Simulation summary

| Formula | Space group | Case | Functional | Largest shift of a host atom [Å] |
|---|---|---|---|---|
| tetragonal NbP | I41md, no. 109 | neutral Nb self-interstitial, 36-atom cell | DFT (r2SCAN) | 0.474 |
| RhNiAs | P4/nmm | neutral H interstitial, 24-atom cell | DFT (PBEsol) | 0.053 |
| tetragonal CsO2 | I4/mmm, no. 139 | neutral interstitial C atom, under -2% of biaxial strain in the (001) plane, 24-atom cell | DFT (PBEsol) | 1.990 |
| cubic AlCl6Cs2Na | Fm-3m, no. 225 | neutral Cl vacancy, 30-atom cell | DFT (PBEsol) | 0.088 |
| rhombohedral F12ORb2Zr3 | R-3m, no. 166 | neutral Rb self-interstitial, 36-atom cell | DFT (PBEsol) | 0.804 |
| Te-I | - | neutral interstitial O atom, 27-atom cell | PBE+D3(BJ) | 0.417 |
| orthorhombic MoTe4W | Pmma, no. 51 | neutral Mo self-interstitial, 24-atom cell | rev-vdW-DF2 | 0.475 |
| WMoSe2Te2 | P-6m2 | neutral Li interstitial, 24-atom cell | rev-vdW-DF2 | 0.104 |